In5Ge (Cmmm, no. 65) by r2SCAN → interband ε2 (0.5 eV) 151, interband ε2 (0.75 eV) 103, interband ε2 (1 eV) 74, interband ε2 (1.25 eV) 50, interband ε2 (1.5 eV) 42, interband ε2 (2 eV) 19